DFT results

Q: What does r2SCAN give for a Ga atom (bonded to 4 O; 3.79 Å from the defect) at an O vacancy (charge 0; the missing O was bonded to 1 In, 1 Ga and 1 Zn; nearest metals Zn at 1.7 Å, Ga at 1.7 Å, In at 2.5 Å, Ga at 2.6 Å and In at 2.9 Å) in InGaZnO4 in the amorphous state (remark: such values missed their lab check; a learned potential made the glass; includes a lasting rearrangement of the glass)?
A: The quadrupole coupling C_Q of ⁷¹Ga is 31.5 MHz and the field-gradient asymmetry η is 0.16.